We ran GGA-PBEsol on an atomic H adsorbate on the (111)-oriented surface of cubic copper (Cu) in Fm-3m, #225 (stepped (332) slab, no reconstruction, step type: B (close-packed, triangular microfacet), terrace width: 11.7 Å, coverage: 1 H per 7.6 Å of step, site: fcc hollow at step, Cu coordination: 2 edge + 1 terrace) (remark: converged only to about 0.04 eV) and found that its ΔΦ relative to the clean surface is 0.05 eV.